When YScSi₃ [#51] is calculated with r²SCAN, the total magnetic moment per atom is 0.00 μB per atom.
When Cl2O7 [C2/c] is calculated with r2SCAN+D4, the total magnetic moment per atom is 0.00 μB per atom.
We ran r²SCAN on Li₃TaS₄ [#186] and found that its total magnetic moment per atom is 0.00 μB per atom.
When TlSbO3 [Pbcm] is calculated with r2SCAN+rVV10, the total magnetic moment per atom is 0.00 μB per atom.
When SrRh₃Cd₂ [#191] is calculated with r²SCAN, the total magnetic moment per atom is 0.00 μB per atom.
We ran r²SCAN on ScNi2Al5 [I4/mmm] and found that its total magnetic moment per atom is 0.00 μB per atom.
We ran r2SCAN+U on Ba₃FeNb₂O₉ [#164] and found that its total magnetic moment per atom is 0.00 μB per atom.
When Ba₂P₇Te [#12] is calculated with r2SCAN+rVV10, the total magnetic moment per atom is 0.00 μB per atom.